Computed values

Formula & Space group & Case & Functional & Remark & Electron effective mass [mₑ] \\
\hline
CsGaBrF$_2$ & No. 44 & - & PBEsol+D3(BJ) & - & 0.89 \\
Al$_3$InP$_4$ & No. 215 & - & PBEsol & - & 0.46 \\
La$_3$YO$_6$ & No. 156 & [1$\bar{1}$00] axis strained by -3%, remaining dimensions unchanged & revPBE & - & 1.58 \\
Cs$_2$RbTaO$_8$ & No. 121 & under biaxial strain of +3% in the (001) plane & LDA & - & 1.10 \\
Si$_2$GeO$_6$ & No. 5 & ε_[010] = +0.5%, uniaxial & PBE & - & 0.55 \\
caesium calcium hydride (CsCaH$_3$) & No. 221 & under biaxial strain of -1% in the (111) plane & LDA & - & 0.41 \\
In$_2$GaAlO$_6$ & No. 146 & at 4 gigapascals & PBE+D3 & - & 0.22 \\
CLYC (cesium lithium yttrium chloride) & - & ε_[110] = +1%, uniaxial & GLLB-SC & - & 1.30 \\
cubic CsSnBr3 & Pm-3m & +2.4% biaxial strain in the (001) plane & PBEsol & - & 0.11 \\
Mg$_2$ZnO$_3$ & No. 164 & ε_[1$\bar{1}$00] = +1.6%, uniaxial & GLLB-SC & - & 0.39 \\
ZnSnO3 & C2/m & - & LDA & - & 0.13 \\
KLi$_4$NbO$_5$ & No. 2 & under biaxial strain of +1.5% in the (001) plane & PBEsol & doubtful & 4.21 \\
Mo$_2$SSe$_3$ & No. 156 & ε_[0001] = +2.4%, uniaxial & PBE+D3(BJ) & - & 0.68 \\
In$_4$Cl$_3$Br & No. 123 & at 4.5 gigapascals & PBEsol & doubtful: the gap is so narrow that the bands may be inverted & 0.06 \\
MgZnSc$_4$O$_8$ & No. 216 & lattice fixed to that of MgZnGa$_4$O$_8$ & PBE & - & 0.77 \\
ordered PbS$_{0.25}$Se$_{0.25}$Te$_{0.5}$ & Pm & - & rev-vdW-DF2 & - & 0.15 \\
Ga$_7$P$_4$As$_3$ & No. 160 & - & PBE & - & 0.06 \\
Ba$_3$VMnO$_8$ & No. 160 & - & LDA+U & - & 1.84 \\
WMo$_3$S$_8$ & No. 187 & - & PBE & - & 0.64 \\
tungsten sulfide selenide (WSeS) & No. 187 & ε_[11$\bar{2}$0] = -1.5%, uniaxial & PBE+D3(BJ) & doubtful & 0.54 \\
Mg$_2$SnTiO$_6$ & No. 25 & - & PBEsol & - & 0.46 \\
α-BeCl2 & Ibam & - & r2SCAN+rVV10 & - & 0.60 \\
Ag3VO4 & C2/c & -1.5% biaxial strain in the (001) plane & PBEsol & - & 1.22 \\
ZnCdV$_2$O$_7$ & No. 12 & 67% unlike-species pairs, C2 ordering & PBEsol & - & 2.84 \\